Crystal; Symmetry; System; Method; Remark; Result
Y4TeS2; R-3m; (10-17) surface; the study of a molecule's splitting in DFT (r2SCAN, on a path from the gas that only a learned potential relaxed); on (10−17); barrier to splitting gaseous H2 in r2SCAN 0 eV
ZrHf3N (010) surface; No. 31; -; the study of a molecule's splitting in DFT (r2SCAN, on a path from the gas that only a learned potential relaxed); on (010); barrier to splitting gaseous H2 in r2SCAN 0 eV
Ti2CSe (0001) surface; No. 194; -; r²SCAN; on (0001), with the saddle 0.10 eV below the gas; barrier to splitting gaseous H2 in r2SCAN 0 eV
Sb3AsTe6 (11-20) surface; No. 160; -; r²SCAN; on (11−20), next to Sb and Te; "barrier to splitting gaseous H2 in r2SCAN 0.99 eV; transition-state energy for splitting H2 in r2SCAN 0.99 eV"
Cr5CsS8 (001) surface; No. 12; -; r²SCAN; on (001), next to Cr and S; "barrier to splitting gaseous H2 in r2SCAN 0.268 eV; barrier to splitting adsorbed H2 in r2SCAN 0.36 eV; transition-state energy for splitting H2 in r2SCAN 0.27 eV; energy of H2's fragments side by side in r2SCAN 0.00 eV"
BeCu2GeTe4 (102) surface; No. 121; -; r²SCAN; on (102), next to Ge and Te; "barrier to splitting gaseous H2 in r2SCAN 0.63 eV; barrier to splitting adsorbed H2 in r2SCAN 0.69 eV; transition-state energy for splitting H2 in r2SCAN 0.63 eV; energy of H2's fragments side by side in r2SCAN 0.10 eV"
ScLa3O (100) surface; No. 221; -; the study of a molecule's splitting in DFT (r2SCAN, on a path from the gas that only a learned potential relaxed); on the LaSc side of (100); barrier to splitting gaseous H2 in r2SCAN 0 eV
chalcopyrite CdSiAs2 (110) surface; -; -; r²SCAN; on (110), next to As and Cd; "barrier to splitting gaseous H2 in r2SCAN 0.854 eV; energy of H2's fragments side by side in r2SCAN 0.70 eV; transition-state energy for splitting H2 in r2SCAN 0.85 eV"
C2O2N2Br2 (101) surface; No. 14; -; r²SCAN; on (101), nearest to C and O; "barrier to splitting gaseous H2 in r2SCAN 1.064 eV; transition-state energy for splitting H2 in r2SCAN 1.06 eV"
SnZnAg2Te2S2 (010) surface; No. 42; -; r²SCAN; on the ZnSnS2 side of (010), next to S and Sn; "barrier to splitting gaseous H2 in r2SCAN 0.836 eV; energy of H2's fragments side by side in r2SCAN 0.69 eV; transition-state energy for splitting H2 in r2SCAN 0.84 eV"
Cu2ZnSiTe2Se2; C2; (20-1) surface; r²SCAN; on (20−1), next to Cu; "barrier to splitting gaseous H2 in r2SCAN 0.173 eV; barrier to splitting adsorbed H2 in r2SCAN 0.42 eV; transition-state energy for splitting H2 in r2SCAN 0.17 eV; energy of H2's fragments side by side in r2SCAN 0.12 eV"
CaCu4Al8; I4/mmm; (100) surface; r²SCAN; on the Al side of (100), next to Al and Cu; "barrier to splitting gaseous H2 in r2SCAN 0.502 eV; energy of H2's fragments side by side in r2SCAN -0.37 eV; transition-state energy for splitting H2 in r2SCAN 0.50 eV"